Calculated properties

Calculations on the (010) surface of Sr2SiO4 in Fddd (7.6 Å film) with HSE06 hybrid DFT yield a surface energy per unit area of 1.2 J m-2. Calculations on the (11-20) surface of MgCd4Se2Te3 in R3m (8.9 Å film) with PET-MAD-S 1.6 (machine-learned potential) yield a surface energy per unit area of 0.3 J m-2. With HISS, we obtain for a HfTa3C2As2(11-20) slab in P3m1, trigonal (d_slab = 6.6 Å) (remark: doubtful: it includes the strain energy of another functional's geometry) a surface energy per unit area of 2.6 J m-2. With r2SCAN+SOC, we obtain for a Sc3AgIn2(110) slab in P4/mmm, tetragonal (d_slab = 4.7 Å) a surface energy per unit area of 1.1 J m-2. Calculations on a Mg2Ru2Sn(100) slab in P4/mbm, tetragonal (d_slab = 9.9 Å) with SG4 (remark: doubtful: it includes the strain energy of another functional's geometry) yield a surface energy per unit area of 1.7 J m-2. With DFT (PBEsol), we obtain for the (110) surface of TiNi4Al5 in P4/mmm (6.0 Å film) a surface energy per unit area of 1.8 J m-2. With GAM, we obtain for an AuAgCuIn3(110) slab in C2/m, monoclinic (d_slab = 4.7 Å) (remark: doubtful: it includes the strain energy of another functional's geometry) a surface energy per unit area of 0.5 J m-2. With BLYP, we obtain for an Y2Zn2Al(100) slab in P4/mbm, tetragonal (d_slab = 13.8 Å) (remark: doubtful: it includes the strain energy of another functional's geometry) a surface energy per unit area of 0.8 J m-2. With DFT (PBEsol), we obtain for a V2S3(11-20) slab in R-3c, rhombohedral (d_slab = 8.4 Å) a surface energy per unit area of 1.1 J m-2. Calculations on a CaMg3Cu3(0001) slab in P63/m, hexagonal (d_slab = 8.4 Å) with SevenNet-0 (machine-learned potential) yield a surface energy per unit area of 0.6 J m-2. With r2SCAN+SOC, we obtain for a SrV3O8(100) slab in C2/m, monoclinic (d_slab = 4.3 Å) a surface energy per unit area of 1.6 J m-2. With r2SCAN+SOC, we obtain for a MgLa2N2(100) slab in I4/mmm, tetragonal (d_slab = 9.3 Å) (remark: doubtful: it includes the strain energy of another functional's geometry) a surface energy per unit area of 1.2 J m-2.